compound  space group  case  method  result
Sr2CaCd2Sb2F4  No. 139  -  HSE06 with spin-orbit coupling where it matters, at 300 K  hole density-of-states effective mass (HSE06) 0.81 m₀
Cd3Te2Se  Cc  -  HSE06 with spin-orbit coupling where it matters, at 300 K  hole density-of-states effective mass (HSE06) 0.63 m₀
Ba3Cd2As2F4  No. 139  -  HSE06 with spin-orbit coupling where it matters, at 300 K  hole density-of-states effective mass (HSE06) 1.08 m₀
Tl3Cd8In2Te5F11  No. 115  carriers: holes  HSE06 with spin-orbit coupling where it matters, at 300 K  hole density-of-states effective mass (HSE06) 2.77 m₀
TlInCl2  P4/mmm  -  HSE06  hole density-of-states effective mass (HSE06) 0.68 m₀; hole Fermi surface complexity factor (HSE06) 2.4; HSE06 hole effective mass along the lightest direction 0.33 m₀; largest principal hole effective mass (HSE06) 0.55 m₀; smallest HSE06-calculated vertical energy distance from the hole band to the next band near the VB edge 2.00 eV; assured hole Fermi surface complexity factor (HSE06) 1.3